First-principles data

With MACE-MPA-0 (machine-learned potential), we obtain for ZnBiO2I (space group I4mm) a volume of 21.7 Å^3/atom. With HSE, we obtain for the Zr-Mo-Rh compound Zr₂MoRh (space group P4/mmm, tetragonal) a calculated band gap of 0.00 eV. With SCAN+rVV10, we obtain for ZnSnTeO₆ (space group P312, trigonal) a volume of 11.6 Å^3/atom. Calculations on MoReS3Se (space group P3m1) with r2SCAN+D3(BJ) yield a lowest optical phonon frequency at Γ (imaginary shown as negative) of 28.75 1/cm. Calculations on tialite (dialuminium titanium pentaoxide) ((100)-plane biaxial strain: -0.75%) with GGA-PBEsol yield a lowest optical phonon frequency at Γ (imaginary shown as negative) of 176.7 1/cm, a relative permittivity εr (electronic contribution, averaged over directions) of 4.153 and a long-wavelength index of refraction (isotropic average) of 2.038. Experiment gives unstrained Al2TiO5 (Cmcm) a refractive index of 2.06 (at 589 nm, greatest principal value). With HSE, we obtain for WN2 (space group Fd-3m) (+3.6% biaxial strain in the (001) plane, other dimensions held) a calculated band gap of 1.09 eV. Calculations on Ba₃Al₄O₉ (barium aluminum oxide) (space group R3̄m, rhombohedral) with GGA-PBEsol yield a lowest optical phonon frequency at Γ (imaginary shown as negative) of 65.30 1/cm, a relative permittivity εr (electronic contribution, averaged over directions) of 4.181, a long-wavelength index of refraction (isotropic average) of 2.045 and a linear birefringence (e-ray index minus o-ray index) of 0.029. With MACE-MPA-0 (machine-learned potential), we obtain for Ca4Pt2FeNiN2 (space group I4/mmm) a lowest optical phonon frequency at Γ (imaginary shown as negative) of 36.58 1/cm. Calculations on TaWMo4 (space group Cmmm) (-3% biaxial strain in the (010) plane, other dimensions held) with r²SCAN (remark: without LO-TO splitting) yield a highest-frequency Γ mode without LO–TO splitting of 304 1/cm. With HSE, we obtain for monoclinic gallium sesquioxide ((010)-plane biaxial strain: +1.5%) a calculated min. direct gap of 3.972 eV. As measured, unstrained Ga2O3 (β, C2/m) has a smallest direct gap of 4.9 eV (ARPES). With AM05, we obtain for B7N6Sb (space group R3m) a near-Fermi-level density of states (DOS, window half-width ≈ 0.4 eV) of 0.062 states/eV per atom. Calculations on NaAlS₂ (sodium aluminum sulfide) (space group R3̄m, rhombohedral) with AM05 yield a calculated band gap of 1.14 eV. With PET-MAD-S 1.6 (machine-learned potential), we obtain for ordered In₀.₅Ga₀.₂₅Al₀.₂₅Sb (space group I4̄2m, tetragonal) an arithmetic mean of the Voigt and Reuss shear moduli of 23.18 GPa, an E_Hill of 59.36 GPa, an elastic tensor component C11 of 65.71 GPa, an elastic tensor component C12 of 34.65 GPa, an elastic tensor component C13 of 34.74 GPa and an elastic tensor component C33 of 65.46 GPa. Calculations on the Pt-Al compound Pt₂Al (space group Fm3̄m, cubic) with r²SCAN yield a volume of 16.1 Å^3/atom. Calculations on ordered In₀.₄Al₀.₆P₀.₈Sb₀.₂ (space group R3m, rhombohedral) ((112̄0)-plane biaxial strain: -1%) with GFN1-xTB (tight binding) yield an E_strained − E_unstrained of 1.011 meV per atom and an avg. in-plane stress (+ = tension) of -0.711 GPa. With N12, we obtain for LuCuO2 (space group R-3m) (remark: doubtful) an orientationally averaged effective hole mass (harmonic average) of 2.055 m0. Calculations on Zr₃SSe₅ (space group P3m1, trigonal) with HSE yield a calculated min. direct gap of 1.706 eV. Calculations on the Sc-Pd-Cu-Ni compound ScPdCu₂Ni₂ (space group Imm2, orthorhombic) with PET-OMat-S (machine-learned potential) yield an E_form of -0.37 eV atom⁻¹. Calculations on LaZnPN (space group R3m, rhombohedral) with GGA-PBEsol yield a bulk resistivity × MFP, directional mean of 13.22 10⁻¹⁶ Ω m², a (ρλ)_ab of 12.89 10⁻¹⁶ Ω m², an out-of-plane (c-axis) ρλ product of 13.92 10⁻¹⁶ Ω m², a Poisson's ratio (Voigt–Reuss–Hill average) of 0.356, a polycrystalline P-wave velocity of 4.733 km/s and a speed of sound (shear waves, polycrystal) of 2.239 km/s. Calculations on Ag3PdAuSn (space group P1) with GGA-PBEsol yield an E_form of -0.16 eV atom⁻¹. Calculations on CsNdO2 (space group R-3m) (at 8 GPa) with SevenNet-0+D3(BJ) (machine-learned potential) yield a lowest optical phonon frequency at Γ (imaginary shown as negative) of 66.64 1/cm. With LAK, we obtain for Mg₂CaBN₃ (space group P6₃/mmc, hexagonal) ((0001) biaxial strain, ε∥ = -1.5%, ε⊥ = 0) (remark: doubtful: the gap is so narrow that the bands may be crossed or inverted) a calculated band gap of 0.13 eV. Calculations on the Ta-Pt compound Ta₅Pt (space group C2/m, monoclinic) ((100) biaxial strain, ε∥ = +1.5%, ε⊥ = 0) with r²SCAN yield a near-Fermi-level density of states (DOS, window half-width ≈ 0.2 eV) of 0.631 states/eV per atom, an E_strained − E_unstrained of 11.79 meV per atom and an avg. in-plane stress (+ = tension) of 6.937 GPa. Calculations on Na₂InYI₆ (sodium indium yttrium iodide) (space group R3, rhombohedral) (keeping the Na₂InBiI₆ lattice) with HSE yield a calculated min. direct gap of 3.555 eV.